aqueous reaction of H₂O₂ with GeH(OH)₂-GeH₃ (a model cluster for germanium) that oxidizes the Ge–Ge bond, 3 additional explicit water molecules, 1 M etchant, stepwise oxidation
functional: PBE0-D3(BJ)/SMD//B3LYP-D4
remark: this method missed its lab check; the change with temperature is unreliable; a lower path may exist; ωB97M-V's barriers for Ge and SiGe are far above those from measured etch rates
log₁₀(k_TST/s⁻¹) per bond (80 °C, [etchant] = 1 M): -7.6

inward migration of atomic carbon at the (110) surface of molybdenum, 1.8 C/nm², most stable site at depth ≤ 2.15 Å → most stable site at 2.15–4.3 Å depth
functional: BEEF-vdW + harmonic transition-state theory on rescaled rev-vdW-DF2 geometries and vibrations
log₁₀ rate constant (s⁻¹) at 200 °C: -8.5
log₁₀ rate constant (s⁻¹) at 300 °C: -4.8
log₁₀ rate constant (s⁻¹) at 400 °C: -2.1

rutile-phase TiO₂ with 1 substitutional Hf on the Ti sublattice per 8-formula-unit supercell, fully strained (101) epi film on IrO₂, SG P1̄, ideal rutile axes, single domain, 0 K, const. strain
functional: LDA
remark: the same calculation in r2SCAN+rVV10 missed its lab check; for one orientation of the dopants; undoped rutile TiO2 comes out much too soft
ΔD/(ε0 ΔE) normal to the film between E = ±1 MV/cm: 215
out-of-plane polarization change ΔP⊥ under an applied field of 1 MV/cm: 18.99 μC/cm2
ESD (1 MV/cm, field normal to film): 7.37 J/cm³

reaction CH3C(CH2)CH2* → tmm* + H* on N-terminated ε-TaN(10-11), tmm: trimethylenemethane
functional: RPBE//rev-vdW-DF2
forward barrier Ea,fwd, referenced to the adsorbed reactant: 0.67 eV

amorphous TiO₂ with 4.1×10¹⁴ OH/cm², reaction [C4H11O3P]* + Ru(tmm)(CO)3 → [C4H11O3P]Ru(tmm)(CO)2* + CO (Ru(tmm)(CO)3 = tricarbonyl(trimethylenemethane)ruthenium) at a full inhibitor layer of butylphosphonic acid (bound by BuPO3H2 + OH* → PC4H10O3* + H2O; 3.4 per nm²), 1.46 nm² supercell
functional: ωB97M-V//r2SCAN+rVV10
remark: not checked against measurements; an unconfirmed saddle; one patch of a glass that a learned potential made
ETS relative to the separated reactants: 0.85 eV
activation barrier from the adsorbed state: 1.65 eV

TiNi₂Cu in Pmmn, #59, (100) top surface, current along [001], single crystal, fully diffuse surfaces, setting with a < b
functional: r2SCAN + a Boltzmann size-effect model
remark: not checked against measurements; its bulk resistivity comes from a calculation that missed its lab check
thin-film resistivity at 295 K and 5 nm thickness: 61.2 uOhm cm
thin-film resistivity at 295 K and 10 nm thickness: 44.3 uOhm cm
thin-film resistivity at 295 K and 20 nm thickness: 35.7 uOhm cm

gaseous CoCl2(C2H4)⁻, triplet, anion of: dichloro(ethylene)cobalt
functional: ωB97X-D3(BJ)
Hirshfeld partial charge on cobalt: 0.09 e
Hirshfeld charge on each Cl atom: -0.46 e
net charge on the bound ethylene molecule from Hirshfeld population analysis: -0.17 e
spin population (Hirshfeld) of the cobalt atom: 2.00
Hirshfeld spin on each Cl: 0.05
Hirshfeld spin population on the ethylene ligand: -0.11

breakdown of CCN already adsorbed on Co/Si-terminated CoSi(100) into CN* and adsorbed C
functional: rev-vdW-DF2
breaking C–C bond length in the transition state: 1.94 Å
magnitude of the TS imaginary frequency with the slab atoms held fixed: 436 cm^-1
Bader charge on the adsorbate in the transition state (net): -2.03 e
zero-point energy contribution to the forward activation barrier: -0.08 eV

bare RuAl(110), F atom (bonded to Ta; F-Ta 1.88 Å) of intact adsorbed TaF5, coverage 1.00 per nm²
functional: r2SCAN on r2SCAN+rVV10 geometries
ground-state Bader charge of F: -0.62 e

an isolated pair of neutral Mo and Ta atoms, lowest electronic state found, positive if the Ta end is positive
functional: scalar-relativistic r2SCAN
μ(R = 0.35 Å): -1.11 D
μ(R = 0.4 Å): -1.15 D
μ(R = 0.45 Å): -0.32 D
μ(R = 0.5 Å): 2.16 D
μ(R = 0.6 Å): -2.91 D
μ(R = 0.7 Å): -6.02 D

Te(NH₂)⁻ formation by electron attachment to gas-phase TeBr(NH₂) with loss of a neutral bromine atom
functional: CCSD(T)//ωB97X-D3(BJ)
remark: not checked against measurements
thermodynamic threshold energy at 0 K: 0.64 eV

the reaction C2H6* → 2 CH3* on Hf/N-terminated HfN(100)
functional: harmonic transition-state theory on RPBE//rev-vdW-DF2
remark: the program warned about an electronic state; the reactant is unbound in this method, so this means little
decadic logarithm of the forward rate coefficient in s⁻¹ at 200 °C: -13.1
decadic logarithm of the forward rate coefficient in s⁻¹ at 300 °C: -8.7
decadic logarithm of the forward rate coefficient in s⁻¹ at 400 °C: -5.6

non-crystalline In-Zn oxide of metal composition In:Zn = 1:1, 36 Zn atoms, sample 2, generated by quenching, no defect introduced
functional: LAK on r2SCAN geometries
remark: such values missed their lab check; a learned potential made the glass
all-site mean magnitude of C_Q (eQV_zz/h) for ⁶⁷Zn: 20.3 MHz
average magnitude of C_Q(⁶⁷Zn) for the 30 Zn atoms bonded to 4 O: 20.8 MHz
average magnitude of C_Q(⁶⁷Zn) for the 6 Zn atoms bonded to 5 O: 17.7 MHz

wurtzite zinc oxide, complex formed by a substitutional fluorine impurity at the oxygen site and a substitutional lithium impurity at the zinc site, most stable geometry for each charge state
functional: DD-r2SCAN
remark: not checked against measurements
lowest principal value of the force dipole tensor at defect charge q = 0 (positive when it dilates the crystal): -0.5 eV
intermediate eigenvalue of the elastic dipole tensor in charge state 0 (positive for lattice expansion): 0.0 eV
highest principal component of the elastic dipole tensor, P_max (charge state 0, positive for expansion of the host): 0.8 eV

grain-boundary Zr in fcc Cu (Σ17 symmetric tilt, (410) plane, [001] axis), one segregated atom for every 0.79 nm² of boundary
functional: r2SCAN
remark: not checked against measurements
ΔE_seg,FS from substitutional bulk Cu, minimum-energy site on either fracture surface, negative if bound: -0.54 eV

non-crystalline InGaZnO₄, O atom (bonded to 2 In and 2 Zn at 1.95 to 2.28 Å), sample 2, generated by quenching, no defect introduced
functional: r2SCAN with semicore states
remark: such values missed their lab check; a learned potential made the glass
¹⁷O QCC (C_Q): -2.76 MHz